* Y2Be3N4 in Fmmm: DFT (r2SCAN) formation energy -1.28 eV per atom
* Sr4Ca2Hf3O10S2 in P21/c: DFT (r2SCAN) formation energy -3.35 eV per atom
* cubic Ta3Ir in Pm-3n: DFT (PBEsol) formation energy -0.48 eV per atom
* LiBaN in P42/mmc: DFT (r2SCAN) formation energy -0.49 eV per atom
* hexagonal AlV3Mo6S18 in P63/mmc: DFT (r2SCAN) formation energy -1.00 eV per atom
* tetragonal LaY3N4 in P4/nmm: DFT (PBEsol) formation energy -1.70 eV per atom
* trigonal MgZrN2 in P3m1: DFT (r2SCAN) formation energy -1.51 eV per atom
* cubic Na4Pt7Ga6 in Im-3m: DFT (r2SCAN) formation energy -0.58 eV per atom
* hexagonal Zr3O in P6222, NSP calculation: DFT (r2SCAN) formation energy -1.50 eV per atom
* tetragonal MgTi3Zn2Ga10 in P4/mmm: DFT (r2SCAN) formation energy -0.27 eV per atom
* Ni4MnGe3O12 in R-3: r²SCAN+U formation energy -1.66 eV per atom
* trigonal HgMnTeO6 in P312: DFT (r2SCAN) formation energy -1.26 eV per atom